compound	symmetry	case	theory	remark	result	measured
Zn5CdSe4TeS	P3, #143	-	PBEsol	-	hole mass (harmonic mean over directions) 0.269 m_e; shear modulus (Hill average) 25.40 GPa; Young's modulus (Hill average) 67.03 GPa; highest zone-centre vibration of the computed cell 295.7 cm⁻¹; energy of mixing from CdZn5Se4Te2 and CdZn5Se4S2 in the P31m structure -2.327 meV/atom; Poisson's ratio (Hill average) 0.319	-
AlPt3	I4/mcm, #140	aluminum-site gallium (GaAl), 1 of 8 replaced	r2SCAN	-	lattice constant a 5.472 Å; lattice constant c 7.901 Å; mean distance from the doped site to its 12 nearest neighbours 2.772 Å; change in volume per atom 0.206 %	-
Ga4CdSb4Te	Cm, #8	-	HSE06	-	volume 30.0 Å³ per atom	-
(1 0 0) TaSnO3 surface	C2, #5	slab thickness = 5.2 Å	HSE06	-	electron affinity 4.11 eV	-
ScYCS	R3m, #160	yttrium-site lead (PbY), 1 of 13 replaced	r2SCAN	-	substitution energy 4.56 eV	-
(1 0 0) IrZrSi surface	Pnma, #62	slab thickness = 6.5 Å	r²SCAN+SOC	-	density of states within about 0.2 eV of the Fermi level 0.716 states/eV per atom	-
CdSnSCl2	Cmcm	-	r²SCAN+rVV10	-	lattice constant a 3.989 Å; lattice constant b 12.93 Å; lattice constant c 9.544 Å; density 4.508 g/cm³; mean distance to the nearest neighbour 2.643 Å; mean distance from Cd to its 6 nearest neighbours 2.670 Å	CdSnSCl2 (orthorhombic): density 4.491 g/cm³ (calculated from X-ray cell)
(1 0 0) SiGe surface	C2, #5	hydrogen-terminated film, 12.3 Å thick	HSE06	-	ionization potential 5.11 eV	-
(1 1 0) Cu4Au surface	I4/mmm, #139	slab thickness = 7.7 Å	MS0	doubtful: it includes the strain energy of another functional's geometry	surface energy 1.51 J/m²	Cu0.8Au0.2 (alloy): mean surface energy 1.16 J/m² (1123 K)
Ru8SeCl19Br4	Amm2, #38	-	r²SCAN+D3(BJ)-ATM	-	density of states within about 0.4 eV of the Fermi level 0.669 states/eV per atom	-
CuSn4	P4/nbm	-	r2SCAN	-	volume 24.2 Å³ per atom	-
NiPt	P3m1	(11-20) surface, 6.7 Å film	PBEsol	-	surface energy 2.36 J/m²	-
(1 0 0) Al3In2P2As3 surface	C2, #5	slab thickness = 9.1 Å	HISS	doubtful: it includes the strain energy of another functional's geometry	surface energy 1.16 J/m²	-
Fe3Co3NiPt	C2/m	-	AM05	doubtful: it includes the strain energy of another functional's geometry	energy of formation -0.03 eV per atom	-
PdTi	P4/mmm, #123	-	PBEsol	-	density of states within about 0.4 eV of the Fermi level 1.134 states/eV per atom	-
CuAg2	P4/mmm, #123	-	optB88-vdW	-	density of states within about 0.4 eV of the Fermi level 0.267 states/eV per atom	-